| compound | space group | theory | lowest q = 0 optical phonon frequency ν_opt (minus sign if imaginary) [1/cm] | EPC constant λ | mean free path le of conduction electrons at room temperature [nm] |
|---|---|---|---|---|---|
| orthorhombic Ti4AgAl3 | Pmmm | DFT-PBEsol | 114.6 | 0.374 | 4.056 |